compound & system & theory & quadrupole coupling eQVzz/h of ²⁷Al [MHz] & field-gradient asymmetry η & net spin on the atom (in its Voronoi cell) [electrons] & net s spin on the atom (in its PAW sphere) [electrons] & net p spin on the atom (in its PAW sphere) [electrons] & net d spin on the atom (in its PAW sphere) [electrons] \\
\hline
w-AlN & Mg at the Al position complexed with Ti at the Al position, charge -1, spin 1/2, about Cs symmetry, nucleus: Al with 4 N at 1.85 to 1.89 Å, 3.03 Å from the atom with the most spin, mean of 2 alike & HSE & -3.45 & 0.78 & 0.004 & 0.002 & 0.001 & 0.001 \\